Formula, Case, Functional, Remark, Result
"thermal ALD of Ni2Si on Ni-terminated δ-Ni2Si(100) (axes b < a < c) from Ni(CO)4, then Si2H6", "doses: 10 Pa for 2 s then 100 Pa for 10 s, with 5 s purges", a mean-field microkinetic model on r²SCAN+rVV10//rev-vdW-DF2 (worse than guessing on published processes), "this model missed its lab check; growth from the precursor alone may be false; the model has no sink for the precursor's carbon, so any that stays limits growth; saturation is unsure, as dense layers rebuild the surface; unlimited, CVD-like growth from an endless supply of gas, off the film's composition, with solid C favoured", net Ni GPC at 400 °C 160000 atoms/nm²; net Si GPC at 400 °C 310000 atoms/nm²
"thermal ALD of NiSi on Ni/Si-terminated NiSi(111) from Ni(dmap)2, then SiH3N(CH3)2", "doses: 10 Pa for 2 s then 100 Pa for 10 s, with 5 s purges, dmap: 1-dimethylamino-2-propoxide", a mean-field microkinetic model on r²SCAN+rVV10//rev-vdW-DF2 (worse than guessing on published processes), "this model missed its lab check; the precursor already loosens a ligand as it lands; the model has no sink for the precursor's carbon, so any that stays limits growth; saturation is unsure, as dense layers rebuild the surface; no growth of NiSi, with solid C favoured; that may be false, as this functional puts deposition too far uphill; not yet steady", net Ni GPC at 300 °C 0.00 atoms/nm²; net Si GPC at 300 °C 0.0094 atoms/nm²